Computed values

C-doped Cu Σ5(310) GB (interstitial site 1 + loose-site substitution) | LDA (CP2K, on a learned potential's structure) | specific resistance 1.133 fΩ m²
vacancy-containing Ru (11-23) grain boundary (large-volume Ru site vacant) | LDA (SIESTA, unrelaxed, basis: double-ζ polarised) | specific resistance 0.6593 fΩ m²
Cu Σ11(113) grain boundary | r2SCAN (our DFT code, on a learned potential's structure) | specific resistance 0.06167 fΩ m²
S-segregated Σ5(210) boundary in Mo (interstitial position 1) | LDA (SIESTA, unrelaxed, basis: double-ζ polarised) | specific resistance 0.9132 fΩ m²
C-segregated Σ5(310) boundary in Mo (interstitial position 1) | LDA (CP2K, on a learned potential's structure) | specific resistance 1.661 fΩ m²
a Σ5(310) grain boundary in Co, second form, with H in hole 1 and B in hole 3 | r2SCAN (our DFT code) | specific resistance 0.8951 fΩ m²
Σ17(410) boundary in copper containing S in interstitial void 1 and missing both its loosely packed atom and its tightly packed atom | r2SCAN (our DFT code, on a learned potential's structure) | specific resistance 0.8552 fΩ m²
(10-11) GB in Ru with O occupying interstitial sites 2 and 3 and substituting for Ru at the compressed site (4× supercell) | LDA (SIESTA, on a learned potential's structure, basis: double-ζ polarised, mesh ang: 28, transmission mesh ang: 130) | specific resistance 0.614 fΩ m²
Ru (20-21) GB co-doped with C (interstitial position 1) and S (large-volume substitutional position) | LDA (SIESTA, unrelaxed, minimal basis) | specific resistance 0.5165 fΩ m²
a Σ13(510) grain boundary in Mo | r2SCAN (our DFT code, on a learned potential's structure) | specific resistance 0.5671 fΩ m²